First-principles data

* 4H-SiC (P63mc) with Pb on 2.78% of the C sites (1.3×10²¹ cm⁻³), periodic array of neutral dopants, site beside 4 Si (hexagonal), at the undoped r2SCAN lattice, site symmetry 3m, no spin-orbit coupling: HSE06 on r2SCAN geometries (remark: not checked against measurements; another form is close in energy, and other methods may prefer it) theoretical second in-gap impurity band from the bottom, centroid E − E_VBM 1.15 eV, theoretical lower edge of the second-lowest in-gap impurity band relative to the valence band maximum 0.92 eV, theoretical upper edge of the second-lowest in-gap impurity band relative to the VBM 1.85 eV, occupancy of the second-lowest band of impurity states in the forbidden gap 100 %, fraction of the second-lowest impurity band in the gap localized on Pb 31 %, localization on the atoms neighbouring Pb of the second-lowest in-gap impurity band 21 %
* I-doped In2O3 (Ia-3, 4.8×10²⁰ cm⁻³, 1.04% of O sites substituted), periodically repeated neutral dopants, lattice constants fixed at the undoped r2SCAN values, no SOC: r2SCAN meta-GGA (remark: not checked against measurements) theoretical second in-gap impurity band from the bottom, centroid E − E_VBM 0.47 eV, theoretical lower edge of the second-lowest in-gap impurity band relative to the valence band maximum 0.46 eV, theoretical upper edge of the second-lowest in-gap impurity band relative to the VBM 0.48 eV, occupancy of the second-lowest band of impurity states in the forbidden gap 100 %, fraction of the second-lowest impurity band in the gap localized on I 22 %, localization on the atoms neighbouring I of the second-lowest in-gap impurity band 4 %